Computed values

When YZnAsO (P4/nmm) is calculated with DFT-HSE06, the E$_f$ is -1.96 eV per atom.
We ran DFT-r2SCAN on Eu$_3$MgSi$_2$O$_8$ (P2$_1$/c) and found that its E$_f$ is -3.15 eV per atom.
We ran DFT-r2SCAN on Rb$_2$TlPb$_3$F$_9$ (Amm2) and found that its E$_f$ is -2.50 eV per atom.
When Ni3Ga4Ge3 (Im-3m) is calculated with DFT-r2SCAN, the E$_f$ is -0.10 eV per atom.
When NaCdP (P6$_3$/mmc) is calculated with r2SCAN+rVV10, the E$_f$ is -0.38 eV per atom.
When Cu$_2$MgSiSe$_4$ (I-4) is calculated with DFT-HSE06, the E$_f$ is -0.68 eV per atom.
We ran r2SCAN+rVV10 on Ba2Ta2O7 (Cmcm) and found that its E$_f$ is -3.35 eV per atom.
When UTi$_2$TeO$_{10}$ (C2/c) is calculated with DFT-r2SCAN, the E$_f$ is -2.66 eV per atom.
We ran DFT-r2SCAN on Bi$_4$ZrTi$_2$O$_{12}$ (Aea2) and found that its E$_f$ is -2.31 eV per atom.
We ran DFT-r2SCAN on Y$_2$CrO$_6$ (C2/c) and found that its E$_f$ is -3.01 eV per atom.
When V$_2$ZnGa$_4$ (P4/mbm) is calculated with r2SCAN+rVV10, the E$_f$ is -0.26 eV per atom.
We ran DFT-r2SCAN on BaIn$_2$Al$_2$ (I4/mmm) and found that its E$_f$ is -0.36 eV per atom.
When CaLaBi (I4/mmm) is calculated with r2SCAN+rVV10, the E$_f$ is -0.92 eV per atom.
We ran r2SCAN+rVV10 on In$_2$TeSe$_2$ (I4$_1$md) and found that its E$_f$ is -0.58 eV per atom.
We ran r2SCAN+rVV10 on LiPaO3 (R3c) and found that its E$_f$ is -3.40 eV per atom.
We ran r2SCAN+rVV10 on RbTl$_3$(TeO$_3$)$_2$ (C2) and found that its E$_f$ is -1.17 eV per atom.